First-principles data

Task: estimate the PBEsol result for the (11-20) surface of Si5CGe4 (space group R3m) (3.8 Å slab).
Answer: calculated smallest direct gap 0.658 eV

Q: What does PBEsol give for a V(Mo) (q = 0) center in cubic BaMoO3 (40 atoms per supercell, pure elements as reference) (remark: doubtful)?
A: The formation energy is 2.46 eV.

Task: estimate the PBE result for a V(Cu) (q = 0) center in IrCuAl2 (space group Pmmm) (32-atom supercell at -3% (100) epitaxial strain).
Answer: density of states within about 0.4 eV of the Fermi level 0.339 states/eV per atom

Q: What does PBE0 give for a Mo(S) (q = 0) center (next to 3 Mo) in MoWS4 (space group P-6m2) (24-atom supercell at -1% (0001) epitaxial strain) (remark: doubtful)?
A: The net spin moment of the cell is 2 μB and the largest spin moment on one atom is 2.114 μB.

Task: estimate the PBE result for CeFeCoP2 (space group I-4m2).
Answer: lattice constant a 3.721 Å, lattice constant c 10.85 Å, density 7.008 g/cm³, mean distance to the nearest neighbour 2.370 Å and shortest distance between two atoms 2.201 Å

Task: estimate the HSE06@PBE result for the (11-20) surface of InGaAlP3 (space group P3m1) (4.0 Å slab).
Answer: calculated smallest direct gap 2.792 eV

Q: What does LDA give for Bi substituting for Ge (next to 4 Si) in SiGe (space group P-3m1) (1 in 16)?
A: The substitution energy is 1.59 eV.

Q: What does PBEsol give for the (11-20) surface of MoP (space group P-6m2) (11.2 Å film)?
A: The density of states within about 0.2 eV of the Fermi level is 0.736 states/eV per atom.

Task: estimate the LDA result for PtPdTe2Se2 (space group Pm).
Answer: density of states within about 0.4 eV of the Fermi level 0.394 states/eV per atom

Task: estimate the WC result for the (10-10) surface of wurtzite indium antimonide (4.0 Å slab) (remark: doubtful: it includes the strain energy of another functional's geometry).
Answer: surface energy 0.34 J/m2

Task: estimate the PBE result for the (110) surface of rocksalt cesium fluoride (12.8 Å slab).
Answer: calculated smallest direct gap 4.595 eV

Q: What does PBE give for Pb2ZrTiO6 (space group P4mm)?
A: The calculated widest gap near the Fermi level is 2.312 eV and the calculated gap between filled and empty levels is 2.312 eV.